Calculated properties

When the initial uptake of dicarbonyl(methylcyclopentadienyl)(nitrosyl)molybdenum with no inhibitor on bare Pt(111) as against amorphous SiO2 with 4.1 × 10¹⁴ OH/cm² (precursor supplied at 10 Pa) is calculated with transition-state theory on rev-vdW-DF2//r2SCAN+rVV10 (no better than guessing on published processes) (remark: this method missed its lab check on sticking probabilities; first steps on ideal surfaces, not a film's selectivity; one patch of a glass that a learned potential made; the slab has a lower form; this approach missed its lab check on selectivity; uptake on Pt(111) may be too high), the log10 of the uptake rate on Pt(111) over that on SiO2 (150 °C) is 15.3, the log10 of the uptake rate on Pt(111) over that on SiO2 (250 °C) is 13.4 and the log10 of the uptake rate on Pt(111) over that on SiO2 (350 °C) is 12.0.